## cubic rubidium manganese iodide (Rb$_2$MnI$_6$) (Fm$\bar{3}$m, no. 225)
r²SCAN+U+rVV10 results
states at the Fermi level per eV per atom of its element (Mn 3d): 0.16
states at the Fermi level per eV per atom of its element (I 5p): 0.78

## monoclinic V$_8$CN$_2$ (C2/m, no. 12)
r2SCAN meta-GGA results
states at the Fermi level per eV per atom of its element (V 3d): 0.78
states at the Fermi level per eV per atom of its element (C 2p): 0.058
states at the Fermi level per eV per atom of its element (N 2p): 0.072

## Co4NiAl5 (P4/mmm)
r2SCAN meta-GGA results
states at the Fermi level per eV per atom of its element (Co 3d): 0.39
states at the Fermi level per eV per atom of its element (Ni 3d): 0.42
states at the Fermi level per eV per atom of its element (Al 3p): 0.13

## La2Ru3B5 (C2)
r2SCAN meta-GGA results
states at the Fermi level per eV per atom of its element (La 5d): 0.61
states at the Fermi level per eV per atom of its element (La 4f): 0.078
states at the Fermi level per eV per atom of its element (Ru 4d): 0.60
states at the Fermi level per eV per atom of its element (B 2p): 0.19

## cubic V$_6$GeP (Pm$\bar{3}$, no. 200)
r2SCAN meta-GGA results
states at the Fermi level per eV per atom of its element (V 3d): 1.13
states at the Fermi level per eV per atom of its element (Ge 4s): 0.012
states at the Fermi level per eV per atom of its element (Ge 4p): 0.12
states at the Fermi level per eV per atom of its element (P 3p): 0.072

## orthorhombic copper platinum rhodium oxide (CuPt$_2$RhO$_6$) (Cmmm, no. 65)
r²SCAN+U results
states at the Fermi level per eV per atom of its element (Cu 3d): 0.51
states at the Fermi level per eV per atom of its element (Pt 5d): 0.17
states at the Fermi level per eV per atom of its element (Rh 4d): 1.68
states at the Fermi level per eV per atom of its element (O 2p): 0.14

## tetragonal lanthanum nickel indium antimonide (La$_2$Ni$_4$InSb$_3$) (P$\bar{4}$m2, no. 115)
r2SCAN meta-GGA results
states at the Fermi level per eV per atom of its element (Sb 5p): 0.28

## orthorhombic VCrNiIr intermetallic (Pmmm, no. 47)
r2SCAN meta-GGA results
states at the Fermi level per eV per atom of its element (V 3d): 1.00
states at the Fermi level per eV per atom of its element (Cr 3d): 0.89
states at the Fermi level per eV per atom of its element (Ni 3d): 0.40
states at the Fermi level per eV per atom of its element (Ir 5d): 0.48

## ScZrAu2Ga2 (P-6m2)
r2SCAN meta-GGA results
states at the Fermi level per eV per atom of its element (Sc 3d): 0.94
states at the Fermi level per eV per atom of its element (Zr 4d): 1.62
states at the Fermi level per eV per atom of its element (Au 5d): 0.13
states at the Fermi level per eV per atom of its element (Ga 4s): 0.017
states at the Fermi level per eV per atom of its element (Ga 4p): 0.28

## ScRh4 (I4/m)
r2SCAN meta-GGA results
states at the Fermi level per eV per atom of its element (Sc 3d): 0.32
states at the Fermi level per eV per atom of its element (Rh 4d): 1.07

## orthorhombic TaNb$_2$Ir intermetallic (Ama2, no. 40)
r2SCAN meta-GGA results
states at the Fermi level per eV per atom of its element (Ta 5d): 0.36
states at the Fermi level per eV per atom of its element (Nb 4d): 0.48
states at the Fermi level per eV per atom of its element (Ir 5d): 0.27

## SrAg2ZnIn (Imm2)
r2SCAN meta-GGA results
states at the Fermi level per eV per atom of its element (Sr 4d): 0.49
states at the Fermi level per eV per atom of its element (Ag 4d): 0.045
states at the Fermi level per eV per atom of its element (Zn 3d): 0.008
states at the Fermi level per eV per atom of its element (In 5s): 0.060
states at the Fermi level per eV per atom of its element (In 5p): 0.80

## cubic Ti$_3$HfCN$_3$ (Pm$\bar{3}$m, no. 221)
r2SCAN meta-GGA results
states at the Fermi level per eV per atom of its element (Hf 5d): 0.30
states at the Fermi level per eV per atom of its element (Ti 3d): 0.69
states at the Fermi level per eV per atom of its element (C 2p): 0.14
states at the Fermi level per eV per atom of its element (N 2p): 0.098

## SrNiSi3 (I4mm)
r2SCAN meta-GGA results
states at the Fermi level per eV per atom of its element (Sr 4d): 0.15
states at the Fermi level per eV per atom of its element (Ni 3d): 0.32
states at the Fermi level per eV per atom of its element (Si 3p): 0.26

## MgTa2Co2 (P4/mbm)
r2SCAN meta-GGA results
states at the Fermi level per eV per atom of its element (Ta 5d): 0.38
states at the Fermi level per eV per atom of its element (Co 3d): 0.32

## monoclinic La$_3$AcRu intermetallic (C2/m, no. 12)
r2SCAN meta-GGA results
states at the Fermi level per eV per atom of its element (La 5d): 1.08
states at the Fermi level per eV per atom of its element (La 4f): 0.079
states at the Fermi level per eV per atom of its element (Ac 6d): 1.05
states at the Fermi level per eV per atom of its element (Ac 5f): 0.13
states at the Fermi level per eV per atom of its element (Ru 4d): 0.19

## orthorhombic nickel rhodium sulfide (NiRh$_2$S$_2$) (Ibam, no. 72)
r2SCAN meta-GGA results
states at the Fermi level per eV per atom of its element (Ni 3d): 0.26
states at the Fermi level per eV per atom of its element (Rh 4d): 0.29
states at the Fermi level per eV per atom of its element (S 3p): 0.13

## Hf4CoPt (I422)
r2SCAN meta-GGA results
states at the Fermi level per eV per atom of its element (Hf 5d): 0.83
states at the Fermi level per eV per atom of its element (Co 3d): 0.52
states at the Fermi level per eV per atom of its element (Pt 5d): 0.15

## Ba3CaMg4 (P4/mmm)
r2SCAN meta-GGA results
states at the Fermi level per eV per atom of its element (Ba 5d): 1.07
states at the Fermi level per eV per atom of its element (Ca 3d): 0.79

## orthorhombic Al$_3$Cu$_2$NiZrY$_2$ (Amm2, no. 38)
r2SCAN meta-GGA results
states at the Fermi level per eV per atom of its element (Y 4d): 0.98
states at the Fermi level per eV per atom of its element (Zr 4d): 1.49
states at the Fermi level per eV per atom of its element (Ni 3d): 0.37
states at the Fermi level per eV per atom of its element (Cu 3d): 0.15
states at the Fermi level per eV per atom of its element (Al 3p): 0.49

## ZrPt3Si2 (C2/m)
r2SCAN meta-GGA results
states at the Fermi level per eV per atom of its element (Zr 4d): 0.54
states at the Fermi level per eV per atom of its element (Pt 5d): 0.21
states at the Fermi level per eV per atom of its element (Si 3p): 0.16

## orthorhombic Sr$_3$Rh$_2$Zn$_3$ intermetallic (Pnma, no. 62)
r2SCAN meta-GGA results
states at the Fermi level per eV per atom of its element (Sr 4d): 0.57
states at the Fermi level per eV per atom of its element (Rh 4d): 0.43
states at the Fermi level per eV per atom of its element (Zn 3d): 0.010

## LuGa (Cmcm)
r2SCAN meta-GGA results
states at the Fermi level per eV per atom of its element (Lu 5d): 0.77
states at the Fermi level per eV per atom of its element (Lu 4f): 0.002
states at the Fermi level per eV per atom of its element (Ga 4s): 0.011
states at the Fermi level per eV per atom of its element (Ga 4p): 0.26

## Ta15W (Pm-3m)
r2SCAN meta-GGA results
states at the Fermi level per eV per atom of its element (Ta 5d): 1.03
states at the Fermi level per eV per atom of its element (W 5d): 0.73